DFT results

| Formula | Space group | Case | Functional | Remark | Result |
|---|---|---|---|---|---|
| quartz (silicon(IV) oxide) | P3221, no. 154 | Re atom occupying a Si lattice site, charge +2, spin 1/2, about C2 symmetry, nucleus: Si with 4 O at 1.58 to 1.73 Å, 3.28 Å from the atom with the most spin, mean of 2 alike | HSE06 hybrid DFT | - | Voronoi atomic spin population ρ 0.003 electrons; local p-channel spin population (PAW-sphere projection) 0.001 electrons; integrated d spin density inside the atomic PAW sphere 0.001 electrons |
| hydroxylated m-HfO2(-111) with 2.3 terminal OH, 2.3 bridging OH and 2.3 H2O per nm² | - | surface Hf atom (bonded to 6 O, and to Cl of the adsorbate; 2.4 Å below the adsorbate-free surface's top heavy atom) beside reacted HCl (split into Cl (on Hf) and H (on O)), at a coverage of 0.76/nm² | PBEsol ΔSCF on r2SCAN+rVV10 geometries | its lab check passed, but had no case like this; its calibration, in a metal, may not carry over; other products may be lower; less sure for a transition metal in a compound | Hf 4f7/2 binding energy (referenced to the vacuum level of the adsorbate-free surface, calibrated to one measured line) 20.72 eV |